First-principles data

Crystal & Symmetry & System & Theory & Remark & Result \\
\hline
Ge2NbNi2W & Pmn21 & - & DFT (r2SCAN) & - & density of states within about 0.4 eV of the Fermi level 0.475 states/eV per atom; energy of mixing from NbNiGe and WNiGe in the Pnma structure -12.00 meV/atom \\
Cu7LaO12 & Im-3 & point defect Zn_Cu (6-fold site), 1 in 14 & hybrid DFT (HSE06) & doubtful: the cells may be in different spin or electronic states, so their differences needn't come from the stated change & density of states within about 0.4 eV of the Fermi level 0.199 states/eV per atom \\
Sc2RuAgC & P4/mmm & Si substituting for C, 1 in 6 & DFT (r2SCAN) & - & density of states within about 0.4 eV of the Fermi level 0.521 states/eV per atom \\
Au2BiSn & P-6m2 & point defect Si_Bi, 1 in 8 & r2SCAN+SOC & - & density of states within about 0.4 eV of the Fermi level 0.395 states/eV per atom \\
ordered SrZn2In0.5Al1.5 & C222 & point defect Li_Zn (site 2 of 3), 1 in 12 & r2SCAN+D4 & - & density of states within about 0.4 eV of the Fermi level 0.377 states/eV per atom \\
Hf2CrB6 & P-31m & - & optB86b-vdW & - & density of states within about 0.4 eV of the Fermi level 0.273 states/eV per atom; spin polarisation near the Fermi level 41.89 %; largest spin moment on one atom 1.908 μB \\
IrRhY2 & P4/mmm & point defect Fe_Rh, 1 in 8 & DFT (PBEsol) & - & density of states within about 0.4 eV of the Fermi level 0.505 states/eV per atom; spin polarisation near the Fermi level -14.18 %; net spin moment of the cell 0.775 μB; largest spin moment on one atom 1.311 μB \\
D03 Fe3Ga & Fm-3m & point defect Ge_Fe (next to 8 Fe), 16.7% Ge & hybrid DFT (HSE06) & doubtful: the cell isn't fully relaxed & density of states within about 0.4 eV of the Fermi level 0.275 states/eV per atom; spin polarisation near the Fermi level -15.62 %; net spin moment of the cell 13.73 μB; largest spin moment on one atom 2.969 μB \\
RhTa5 & Cmmm & neutral point defect Rh_Ta (next to 2 Rh and 12 Ta), 36-atom cell & optPBE-vdW & - & density of states within about 0.4 eV of the Fermi level 0.811 states/eV per atom \\
V6Co5Ir & Immm & - & hybrid DFT (HSE06) & - & density of states within about 0.4 eV of the Fermi level 0.329 states/eV per atom; spin polarisation near the Fermi level 67.10 %; largest spin moment on one atom 1.818 μB \\
B2InTa3 & P63/mmc & neutral point defect Va_In, 36-atom cell & DFT (PBEsol) & - & density of states within about 0.4 eV of the Fermi level 0.416 states/eV per atom \\
Al3CoRu2 & P4/mmm & - & DFT (PBEsol) & - & density of states within about 0.4 eV of the Fermi level 0.686 states/eV per atom \\
La2MoSTe4 & Pm & - & rev-vdW-DF2 & - & density of states within about 0.4 eV of the Fermi level 0.686 states/eV per atom \\
C27La2Nb25 & I4/mmm & middle pair & DFT (PBEsol) & - & density of states within about 0.4 eV of the Fermi level 0.389 states/eV per atom \\
TaMo3 & P-1 & W substituting for Mo (site 3 of 4), 1 in 24 & DFT (r2SCAN) & - & density of states within about 0.4 eV of the Fermi level 0.461 states/eV per atom \\
AlCr2V3 & P4/mmm & - & DFT (r2SCAN) & - & density of states within about 0.4 eV of the Fermi level 0.809 states/eV per atom \\